DFT results

When F trapped at a vacancy of Ti in TiSi (Pnma) (F next to 3 Ti and 3 Si) is calculated with PBEsol on rescaled r2SCAN geometries (remark: not checked against measurements), the ZPE-uncorrected E_bind(F_i–vacancy) with attraction taken as positive is 1.44 eV and the zero-point-corrected vacancy binding energy E_bind of interstitial F (ZPE from r2SCAN, positive when binding is favorable) is 1.46 eV.
When the V_Os–F complex in OsAl (Pm-3m) (F adjacent to 2 Al) is calculated with PBEsol on rescaled r2SCAN geometries (remark: not checked against measurements), the ZPE-uncorrected E_bind(F_i–vacancy) with attraction taken as positive is 3.34 eV and the zero-point-corrected vacancy binding energy E_bind of interstitial F (ZPE from r2SCAN, positive when binding is favorable) is 3.37 eV.